## Al(CH3)* on Ru(10-15), 1.35 nm² cell
optB88-vdW//rev-vdW-DF2 results
remark: not checked against measurements; at best metastable in rev-vdW-DF2
adsorbate formation energy averaged over the layer, 7.4 nm⁻², with chemical potentials set by Al(s), CH4(g) and H2(g): -1.40 eV
adsorbate formation energy averaged over the layer, 10.3 nm⁻², with chemical potentials set by Al(s), CH4(g) and H2(g): -1.13 eV

## Cl adatom layer on the Si-terminated (112) face of tetragonal-phase WSi2, 1.24 nm² cell
RPBE//rev-vdW-DF2 results
remark: not checked against measurements; the surface itself rearranges; may be far too high, as forms that rebuild the surface were set aside
adlayer formation energy per adsorbate at 12.9/nm², with gas-phase Cl2 as the reference state: -1.00 eV
adlayer formation energy per adsorbate at 14.5/nm², with gas-phase Cl2 as the reference state: -0.32 eV

## an adlayer of atomic B on W(110), 1.14 nm² cell
r2SCAN+rVV10//rev-vdW-DF2 results
integral formation energy per adsorbate at 0.9 nm⁻², BH3(g)/H2(g) references: -1.39 eV
integral formation energy per adsorbate at 5.3 nm⁻², BH3(g)/H2(g) references: -1.67 eV
integral formation energy per adsorbate at 7.9 nm⁻², BH3(g)/H2(g) references: -1.68 eV
integral formation energy per adsorbate at 14.9 nm⁻², BH3(g)/H2(g) references: -1.54 eV
integral formation energy per adsorbate at 16.7 nm⁻², BH3(g)/H2(g) references: -1.51 eV
integral formation energy per adsorbate at 23.7 nm⁻², BH3(g)/H2(g) references: -1.48 eV

## adlayer of atomic N on Al-terminated D023-ZrAl3(110), 1.47 nm² cell
r2SCAN+rVV10//rev-vdW-DF2 results
remark: not checked against measurements
adlayer formation energy per adsorbate at 0.7/nm², with gas-phase N2 as the reference state: -1.50 eV
adlayer formation energy per adsorbate at 2.0/nm², with gas-phase N2 as the reference state: -1.41 eV

## Rh(111) with an adlayer of C atoms, 1.01 nm² cell
RPBE//rev-vdW-DF2 results
integral formation energy per adsorbate at 1.0 nm⁻², CH4(g)/H2(g) references: 1.76 eV
integral formation energy per adsorbate at 4.0 nm⁻², CH4(g)/H2(g) references: 1.87 eV
integral formation energy per adsorbate at 6.0 nm⁻², CH4(g)/H2(g) references: 2.04 eV
integral formation energy per adsorbate at 7.9 nm⁻², CH4(g)/H2(g) references: 2.21 eV
integral formation energy per adsorbate at 8.9 nm⁻², CH4(g)/H2(g) references: 2.38 eV
integral formation energy per adsorbate at 9.9 nm⁻², CH4(g)/H2(g) references: 2.54 eV

## an adlayer of CN on Pt(111), 1.29 nm² cell
r2SCAN+rVV10//rev-vdW-DF2 results
coverage-dependent average formation energy per adsorbate, θ = 10.9 nm⁻², relative to CH4, NH3 and H2 in the gas phase: 3.53 eV
coverage-dependent average formation energy per adsorbate, θ = 14.8 nm⁻², relative to CH4, NH3 and H2 in the gas phase: 3.99 eV

## (001) facet of θ-CuAl2, Al-terminated, with adsorbed CH3CH(CH2)CH3, 1.46 nm² cell
r2SCAN+rVV10//rev-vdW-DF2 results
remark: not checked against measurements
integral formation energy per adsorbate at 0.7 nm⁻², CH4(g)/H2(g) references: 2.30 eV
integral formation energy per adsorbate at 1.4 nm⁻², CH4(g)/H2(g) references: 2.27 eV
integral formation energy per adsorbate at 2.7 nm⁻², CH4(g)/H2(g) references: 2.23 eV

## CH3C overlayer on CoSi(100) with both Co and Si exposed, 1.17 nm² cell
RPBE//rev-vdW-DF2 results
remark: not checked against measurements
integral formation energy per adsorbate at 7.7 nm⁻², CH4(g)/H2(g) references: 3.13 eV